## Ta/Li-substituted TiO2 with the α-PbO2 crystal structure (3 Ti-site Ta and 1 Ti-site Li per 16 f.u.), lowest arrangement found, stress-free
DFT-PBEsol results
remark: the same calculation in r2SCAN+rVV10 missed its lab check; the rutile cell can't hold a distortion that may lower it; these methods wrongly put other TiO2 phases below rutile; the α-PbO2-type cell's phonons weren't tested
total energy referenced to the rutile polymorph: -13.7 meV per formula unit

## anatase polymorph of TiO2 with substitution of 1 Ti by Lu and 1 O by F in every 16 formula units, lowest arrangement found, stress-free
DFT (LDA) results
remark: the same calculation in r2SCAN+rVV10 missed its lab check; the rutile cell can't hold a distortion that may lower it; these methods wrongly put other TiO2 phases below rutile
total energy referenced to the rutile polymorph: -26.2 meV per formula unit

## (Bi, Ta) co-doped anatase TiO2 (1 Bi_Ti + 1 Ta_Ti in 16 f.u.), lowest arrangement found, stress-free
DFT-PBEsol results
remark: the same calculation in r2SCAN+rVV10 missed its lab check; the rutile cell can't hold a distortion that may lower it; these methods wrongly put other TiO2 phases below rutile
total energy referenced to the rutile polymorph: -41.0 meV per formula unit

## α-PbO2-structured TiO2 with 1 Ti replaced by Sb and 1 O replaced by N in a cell of 16 formula units, lowest arrangement found, stress-free
HSE06 on r²SCAN+rVV10 geometries results
remark: the same calculation in r2SCAN+rVV10 missed its lab check; these methods wrongly put other TiO2 phases below rutile; the α-PbO2-type cell's phonons weren't tested
total energy referenced to the rutile polymorph: -8.9 meV per formula unit

## α-PbO2-type TiO2 with 2 La for Ti and 1 W for Ti in 16 formula units, lowest arrangement found, stress-free
DFT-PBEsol results
remark: the same calculation in r2SCAN+rVV10 missed its lab check; the rutile cell is partly reconstructed; the rutile cell can't hold a distortion that may lower it; the α-PbO2-type cell is partly reconstructed; these methods wrongly put other TiO2 phases below rutile; the α-PbO2-type cell's phonons weren't tested
total energy referenced to the rutile polymorph: -92.1 meV per formula unit

## In-doped anatase TiO2 with 1 In on the Ti sublattice and 1 H at interstitial sites per 16 f.u., lowest arrangement found, stress-free
DFT (LDA) results
remark: the same calculation in r2SCAN+rVV10 missed its lab check; the rutile cell can't hold a distortion that may lower it; these methods wrongly put other TiO2 phases below rutile
total energy referenced to the rutile polymorph: -7.7 meV per formula unit

## α-PbO2-structured TiO2 with 1 Ti replaced by In and 1 O replaced by F in a cell of 16 formula units, lowest arrangement found, stress-free
DFT-PBEsol results
remark: the same calculation in r2SCAN+rVV10 missed its lab check; these methods wrongly put other TiO2 phases below rutile; the α-PbO2-type cell's phonons weren't tested
total energy referenced to the rutile polymorph: -17.9 meV per formula unit